DFT results

## halfway point of the 1/2[1-11](110) slip path in a random bcc W0.25Mo0.75 alloy, local composition same as the bulk alloy (unsegregated)
PBEsol on r2SCAN geometries results
remark: not checked against measurements
generalized stacking fault energy: 1585 mJ/m²